First-principles data

HSE06 gives InTa3O9 (Pnma) a calculated band gap of 3.84 eV.
HSE06 predicts that Ga3AsTe2Se (Cm) has a calculated band gap of 1.39 eV.
HSE06 predicts that LiZn2InTe4 (I-42m, no. 121) has a calculated band gap of 2.26 eV.
HSE06 predicts that TlPb2IrO8 (Cmmm, no. 65) has a calculated band gap of 0.22 eV.
r2SCAN gives Y2Sc3Ru2 (C2/m, no. 12) a calculated band gap of 0.00 eV.
HSE06 gives Sr4Ti4O11 (Amm2, no. 38) a calculated band gap of 0.00 eV.
r2SCAN gives Y3Ir2AgIn3 (P-62m, no. 189) a calculated band gap of 0.00 eV.
HSE06 gives KNaYF5 (C2/c) a calculated band gap of 8.45 eV.